rhombohedral InTiTe<sub>2</sub> in No. 166
functional: r2SCAN+rVV10
bulk elastic modulus: 45 GPa

MnP-type PtGe in Pnma, (210) surface
functional: DFT-r2SCAN
specific surface energy: 1.07 J/m2

orthorhombic Ac<sub>3</sub>Cu<sub>4</sub>Si<sub>4</sub> in No. 59
functional: DFT-r2SCAN
elastic shear modulus: 41 GPa
Young's modulus: 102 GPa

orthorhombic Ni<sub>3</sub>W<sub>7</sub>O<sub>20</sub> in No. 65
functional: DFT-r2SCAN
calculated energy band gap: 0.10 eV

Zr26N27 in Fm-3m
functional: DFT-r2SCAN
net magnetic moment μ: 0.00 μ_B/atom

(210) cubic NiZnP surface in No. 216, non-spin-polarized
functional: DFT-r2SCAN
remark: perhaps lowered by a distortion
specific surface energy: 0.92 J/m2

PtTi2O6 in P42/mnm
functional: DFT-HSE06
calculated energy band gap: 2.17 eV

cubic LiMg<sub>2</sub>Pd in No. 225
functional: DFT-r2SCAN
density: 4.01 g/cm3
formation energy ΔE<sub>cp</sub> relative to the most competing phases: -26 meV atom⁻¹
cohesive energy E<sub>c</sub>: 2.73 eV/atom
N(E<sub>F</sub>): 0.37 per eV per atom

Ra3Pb6Te2Se7 in P-31m
functional: r2SCAN+rVV10
formation enthalpy: -1.12 eV/atom

monoclinic Mg<sub>2</sub>ZnS<sub>3</sub> in No. 9
functional: DFT-r2SCAN
bulk elastic modulus: 65 GPa

orthorhombic SrCu<sub>2</sub>GeSe<sub>4</sub> in No. 40
functional: r2SCAN+rVV10
mean atomic volume: 23.4 Å^3/atom

monoclinic Rb<sub>3</sub>PbLa<sub>4</sub>Ta<sub>5</sub>O<sub>21</sub> in No. 11
functional: DFT-r2SCAN
average surface energy of the equilibrium crystal shape: 0.32 J/m2
surface area fraction of the dominant form on the equilibrium crystal shape: 42 %
equilibrium morphology flatness: 1.05
elongation of the Wulff polyhedron: 3.51
sphericity (Wulff construction): 0.72
formation energy E<sub>f</sub> of 5 nm NPs: -3.036 eV/atom

(118) tetragonal WPt<sub>8</sub>Cu surface in No. 139
functional: DFT-r2SCAN
specific surface energy: 1.84 J/m2

triclinic Na<sub>2</sub>LaNiGa<sub>2</sub>Al<sub>19</sub>O<sub>35</sub> in No. 2
functional: DFT-r2SCAN
maximum local magnetic moment: 1.63 Bohr magnetons
magnetic polarization J: 0.00 T
E(lowest non-FM order) − E(FM): -2.1 meV per magnetic atom

TiRu4AlGe2 in I4/mmm
functional: DFT-r2SCAN
bulk elastic modulus: 242 GPa

(10-10) trigonal LaAlWO<sub>6</sub> surface in No. 163
functional: DFT-r2SCAN
specific surface energy: 1.06 J/m2

tetragonal Zr<sub>2</sub>SnGeSbTe in No. 99
functional: DFT-r2SCAN
net magnetic moment μ: 0.00 μ_B/atom

Sc2W3O12 in Pbcn
functional: r2SCAN+rVV10
net magnetic moment μ: 0.00 μ_B/atom

monoclinic RbSr<sub>3</sub>AsI<sub>4</sub> in No. 11, tellurium replacing iodine (TeI)
functional: the study of a defect (r2SCAN, against HSE06's band edges, with one trapped carrier's self-interaction removed)
defect formation energy at mid-gap under the most favorable growth conditions: 0.37 eV

CaCd2BeTe4 in I-4
functional: r2SCAN+rVV10
net magnetic moment μ: 0.00 μ_B/atom

monoclinic Hf<sub>4</sub>Zr<sub>2</sub>N<sub>5</sub> in No. 12
functional: DFT-r2SCAN
net magnetic moment μ: 0.00 μ_B/atom

orthorhombic potassium disilicate (K<sub>2</sub>Si<sub>2</sub>O<sub>5</sub>) in No. 56
functional: DFT-HSE06
remark: with a line 77% as strong at 573 cm⁻¹
position of the strongest Raman peak above 50 cm⁻¹ (HSE06): 1066 cm-1

monoclinic CaHgMo<sub>2</sub>O<sub>8</sub> in No. 13
functional: r2SCAN+rVV10
net magnetic moment μ: 0.00 μ_B/atom

rhombohedral TlLaO<sub>2</sub> in No. 166
functional: r2SCAN+rVV10
density: 8.22 g/cm3
formation energy ΔE<sub>cp</sub> relative to the most competing phases: 116 meV atom⁻¹
cohesive energy E<sub>c</sub>: 5.55 eV/atom